DFT results

VSn2S2Se4 (Cm), two-dimensional crystal, 1-layer-thick film by HSEsol -> net magnetization 0.11 Bohr magnetons per atom
Ta2NbMo3Co15Pt3 (P1) by PBEsol -> net magnetization 0.22 Bohr magnetons per atom
VSn2TaTe2Se6 (Pm) by HSE06+D3(BJ) -> net magnetization 0.18 Bohr magnetons per atom
CrPdP (P-62m) by HSE06 -> net magnetization 1.06 Bohr magnetons per atom
EuFeO3 (Pnma) by r2SCAN+SOC (remark: not the ground state) -> net magnetization 2.07 Bohr magnetons per atom [measured: saturation moment per atom = 0.008 μB (orthoferrite, in a saturating field, weak ferromagnetic moment of canted antiferromagnet)]
Rh2Ni3 (0001) (R-3m), 10.3 Å thick by PBEsol -> net magnetization 0.73 Bohr magnetons per atom
CoNiCu2 (P3m1) by N12 -> net magnetization 0.49 Bohr magnetons per atom
LiMnF4 (010) (P2_1/c), 4.6 Å thick by r2SCAN -> net magnetization 0.67 Bohr magnetons per atom